Simulation summary

| Crystal | Case | Theory | Remark | Result |
|---|---|---|---|---|
| amorphous InGaZnO₄ | Ga atom (bonded to 4 O; 3.81 Å from the defect) at an O vacancy (charge +2; the missing O was bonded to 2 In and 1 Ga; nearest metals In at 2.3 Å, In at 2.5 Å, Ga at 3.0 Å, In at 3.2 Å and Ga at 3.4 Å) | DFT-r2SCAN | such values missed their lab check; a learned potential made the glass | ⁷¹Ga quadrupole coupling C_Q (eQV_zz/h) -6.7 MHz; electric field gradient asymmetry parameter 0.85 |
| amorphous In-Ga-O with In:Ga = 1:1 | Ga atom (bonded to 4 O; to 5 O without the defect; 2.51 Å from the defect) at an O vacancy (charge +2; the missing O was bonded to 2 In and 1 Ga; nearest metals Ga at 2.5 Å, In at 2.5 Å, In at 2.6 Å, Ga at 2.7 Å and In at 3.4 Å) | DFT-r2SCAN | such values missed their lab check; a learned potential made the glass | ⁷¹Ga quadrupole coupling C_Q (eQV_zz/h) 16.5 MHz; electric field gradient asymmetry parameter 0.80 |
| amorphous In-Ga-Zn oxide (In:Ga:Zn = 4:2:3) | Ga atom (bonded to 4 O; 3.58 Å from the defect) at interstitial H (charge -1; as H on metal; nearest metals In at 1.9 Å, In at 2.1 Å, In at 3.0 Å, Zn at 3.3 Å and Ga at 3.6 Å) | HSE06 on r2SCAN geometries | such values missed their lab check; a learned potential made the glass; usually not the lowest form at this charge | ⁷¹Ga quadrupole coupling C_Q (eQV_zz/h) 23.4 MHz |
| amorphous In-Ga-Zn oxide (In:Ga:Zn = 3:2:1) | Ga atom (bonded to 4 O; 3.20 Å from the defect) at interstitial H (charge -1; as H on metal; nearest metals In at 1.7 Å, Zn at 2.8 Å, In at 3.1 Å, Ga at 3.2 Å and Ga at 3.2 Å) | DFT-r2SCAN | such values missed their lab check; a learned potential made the glass; usually not the lowest form at this charge | ⁷¹Ga quadrupole coupling C_Q (eQV_zz/h) 16.0 MHz; electric field gradient asymmetry parameter 0.61 |
| In-Ga-Zn oxide (amorphous, 3:1:2 metal atomic ratio) | Ga atom (neighbours O at 1.82, 1.85 and 1.88 Å; H at 1.59 Å; nearest metal Ga at 2.93 Å; 1.59 Å from the defect) at an O vacancy holding one H (charge +1; as H on metal; the missing O was bonded to 1 In, 1 Ga and 2 Zn; nearest metals Ga at 1.7 Å, In at 2.2 Å, Zn at 2.9 Å, Zn at 3.0 Å and Zn at 3.0 Å) | HSE06 on r2SCAN geometries | such values missed their lab check; a learned potential made the glass; includes a lasting rearrangement of the glass | ⁷¹Ga quadrupole coupling C_Q (eQV_zz/h) 14.3 MHz; electric field gradient asymmetry parameter 0.35 |
| amorphous In-Ga-Zn oxide (In:Ga:Zn = 1:2:1) | Ga atom (bonded to 5 O; 2.71 Å from the defect) at an O vacancy holding one H (charge +1; as H on metal; the missing O was bonded to 1 Ga and 3 Zn; nearest metals Zn at 1.7 Å, Zn at 1.9 Å, Zn at 2.1 Å, Ga at 2.7 Å and In at 3.5 Å) | DFT-r2SCAN | such values missed their lab check; a learned potential made the glass; the sign means little, as η is near 1 | ⁷¹Ga quadrupole coupling C_Q (eQV_zz/h) -24.6 MHz; electric field gradient asymmetry parameter 0.97 |
| amorphous In-Ga-Zn oxide (In:Ga:Zn = 1:3:2) | Ga atom (bonded to 4 O; 3.47 Å from the defect) at interstitial H (charge -1; as a hydroxyl; nearest metals Zn at 2.4 Å, Zn at 2.5 Å, Zn at 2.8 Å, In at 2.9 Å and Ga at 2.9 Å) | LAK on r2SCAN geometries | such values missed their lab check; a learned potential made the glass; metals trap two of the electrons, and in HSE06 such forms are almost never as stable as charge +1 | ⁷¹Ga quadrupole coupling C_Q (eQV_zz/h) -20.1 MHz |
| In-Ga-Zn oxide (amorphous, 3:1:1 metal atomic ratio) | Ga atom (bonded to 4 O; 3.93 Å from the defect) at an O vacancy holding one H (charge +1; as H on metal; the missing O was bonded to 2 In and 1 Ga; nearest metals Ga at 1.6 Å, In at 2.2 Å, In at 2.6 Å, In at 3.2 Å and In at 3.6 Å) | HSE06 on r2SCAN geometries | such values missed their lab check; a learned potential made the glass | ⁷¹Ga quadrupole coupling C_Q (eQV_zz/h) -18.7 MHz |
| amorphous In-Ga-O with In:Ga = 3:1 | Ga atom (bonded to 5 O; 2.84 Å from the defect) at interstitial H (charge +1; as a hydroxyl; nearest metals In at 2.5 Å, In at 2.7 Å, In at 2.7 Å, Ga at 2.8 Å and Ga at 2.9 Å) | LAK on r2SCAN geometries | such values missed their lab check; a learned potential made the glass; includes a lasting rearrangement of the glass | ⁷¹Ga quadrupole coupling C_Q (eQV_zz/h) 11.9 MHz |
| amorphous Ga-Zn oxide (Ga:Zn = 1:1) | Ga atom (with a share of the trapped electrons; neighbours O at 1.93, 1.94 and 1.95 Å; nearest metal Zn at 2.51 Å; 1.57 Å from the defect) at an O vacancy (charge 0; the missing O was bonded to 2 Ga and 1 Zn; nearest metals Zn at 1.6 Å, Ga at 1.6 Å, Ga at 2.7 Å, Zn at 3.7 Å and Ga at 3.7 Å) | LAK on r2SCAN geometries | such values missed their lab check; a learned potential made the glass | ⁷¹Ga quadrupole coupling C_Q (eQV_zz/h) -24.5 MHz; electric field gradient asymmetry parameter 0.26 |
| amorphous Ga-Zn-O with Ga:Zn = 5:1 | Ga atom (neighbours O at 1.80, 1.85 and 1.90 Å; H at 1.58 Å; nearest metal Ga at 3.08 Å; 1.58 Å from the defect) at an O vacancy holding one H (charge +1; as H on metal; the missing O was bonded to 3 Ga; nearest metals Ga at 1.8 Å, Ga at 2.0 Å, Ga at 2.0 Å, Zn at 3.2 Å and Ga at 3.4 Å) | LAK on r2SCAN geometries | such values missed their lab check; a learned potential made the glass; includes a lasting rearrangement of the glass | ⁷¹Ga quadrupole coupling C_Q (eQV_zz/h) -21.9 MHz; electric field gradient asymmetry parameter 0.47 |
| amorphous In-Ga-Zn oxide (In:Ga:Zn = 1:3:6) | Ga atom (bonded to 4 O; 3.99 Å from the defect) at interstitial H (charge +1; as a hydroxyl; nearest metals Zn at 2.4 Å, Ga at 2.4 Å, Ga at 2.5 Å, Ga at 2.5 Å and Zn at 2.6 Å) | DFT-r2SCAN | such values missed their lab check; a learned potential made the glass; includes a lasting rearrangement of the glass | ⁷¹Ga quadrupole coupling C_Q (eQV_zz/h) 15.9 MHz; electric field gradient asymmetry parameter 0.18 |
| amorphous Ga₂O₃ | Ga atom (bonded to 5 O; 3.27 Å from the defect) at an O vacancy (charge +2; the missing O was bonded to 3 Ga; nearest metals Ga at 2.2 Å, Ga at 2.3 Å, Ga at 2.7 Å, Ga at 3.3 Å and Ga at 3.8 Å) | LAK on r2SCAN geometries | such values missed their lab check; a learned potential made the glass | ⁷¹Ga quadrupole coupling C_Q (eQV_zz/h) 7.9 MHz |
| amorphous In-Ga-O with In:Ga = 1:5 | Ga atom (neighbours O at 1.95, 1.96, 1.98 and 1.99 Å; H at 1.72 Å; nearest metal Ga at 3.00 Å; 1.72 Å from the defect) at an O vacancy holding one H (charge +1; as H on metal; the missing O was bonded to 3 Ga; nearest metals Ga at 1.9 Å, Ga at 2.1 Å, Ga at 2.3 Å, In at 3.0 Å and Ga at 3.4 Å) | LAK on r2SCAN geometries | such values missed their lab check; a learned potential made the glass | ⁷¹Ga quadrupole coupling C_Q (eQV_zz/h) 16.6 MHz; electric field gradient asymmetry parameter 0.70 |
| In-Ga-Zn oxide (amorphous, 2:2:1 metal atomic ratio) | Ga atom (bonded to 4 O at 1.85 to 1.88 Å), defect-free, quenched sample 2 | DFT-r2SCAN | such values missed their lab check; a learned potential made the glass | ⁷¹Ga quadrupole coupling C_Q (eQV_zz/h) 15.4 MHz; electric field gradient asymmetry parameter 0.51 |
| amorphous In-Ga-O with In:Ga = 1:2 | Ga atom (neighbours O at 1.81, 1.84, 1.93 and 2.14 Å; H at 1.72 Å; nearest metal Ga at 2.78 Å; 1.72 Å from the defect) at an O vacancy holding one H (charge +1; as H on metal; the missing O was bonded to 4 Ga; nearest metals Ga at 1.8 Å, Ga at 2.0 Å, Ga at 2.2 Å, Ga at 2.2 Å and Ga at 3.3 Å) | HSE06 on r2SCAN geometries | such values missed their lab check; a learned potential made the glass | ⁷¹Ga quadrupole coupling C_Q (eQV_zz/h) -26.9 MHz; electric field gradient asymmetry parameter 0.51 |